## α-tin monosulfide
LAK results
calculated direct band gap: 1.712 eV
observed: smallest direct gap = 1.3 eV (orthorhombic, bulk)

## PbZrO3 (lead zirconate) (Amm2), +3% shear deformation between [100] and [010]
HSE06 results
calculated direct band gap: 3.975 eV
hole effective mass (harmonic mean over directions): 0.567 mₑ
energy difference ΔE with respect to the unstrained lattice: 3.063 meV atom⁻¹
stress in shear: 2.242 GPa

## scheelite calcium tungstate, +3% biaxial strain parallel to (100)
GLLB-SC results
calculated direct band gap: 6.330 eV

## FeSi2 (iron disilicide) (Cmce), at a pressure of 6 GPa
r2SCAN+rVV10 results
calculated direct band gap: 1.135 eV
observed: FeSi2 (Cmce) at ambient pressure: smallest direct gap = 0.83 eV

## chalcopyrite copper gallium sulfide (I-42d), uniaxial [110] strain of -3%, laterally clamped
HSE06 results
calculated direct band gap: 2.334 eV
uniaxial stress (tension positive): -4.380 GPa
observed: unstrained CuGaS2 (chalcopyrite, I-42d): band gap = 2.38 eV (298 K)

## marcasite FeTe2 (Pnnm)
r2SCAN+rVV10 results
calculated direct band gap: 0.854 eV

## Lu4AlSiNO8 (P21/c)
AK13 results
calculated direct band gap: 5.899 eV

## CBrAs (R3m), -1.5% biaxial strain parallel to (0001)
HSE06+D3 results
calculated direct band gap: 4.078 eV
hole effective mass (harmonic mean over directions): 1.262 mₑ

## LiSbO3 (lithium antimonate) (R-3c)
r2SCANh results
calculated direct band gap: 3.809 eV

## Y2ScInN4 (I-4m2)
AM05 results
calculated direct band gap: 0.761 eV

## CsCuF6 (R-3), +1% biaxial strain in the (10-10) plane
HSE06 results
calculated direct band gap: 2.952 eV
energy difference ΔE with respect to the unstrained lattice: 0.243 meV atom⁻¹
half-trace of the in-plane stress tensor (compression negative): 0.237 GPa

## In2Al2STe3 (P3m1)
r2SCANh results
calculated direct band gap: 1.349 eV

## Na2ZnCdAs2 (P-4m2)
M06-SX results
calculated direct band gap: 0.805 eV

## C6H6S6 (P21/c), +1.6% uniaxial strain along [010]
vdW-DF3-opt1 results
calculated direct band gap: 2.345 eV

## Ca2ZrS2Se2 (I4/mmm), at a pressure of 1 GPa
HSE06 results
calculated direct band gap: 0.836 eV

## InAlTe2 (Cm), +1.5% axial strain in the [100] direction
HSE06 results
calculated direct band gap: 0.997 eV
energy difference ΔE with respect to the unstrained lattice: 0.894 meV atom⁻¹
uniaxial stress (tension positive): 0.594 GPa